Computed values

Calculations on anti-Ruddlesden–Popper Ba4As2O (I4/mmm, no. 139) with G0W0 from r²SCAN yield a minimum direct gap minus fundamental gap from G0W0 on top of r2SCAN of 0.00 eV.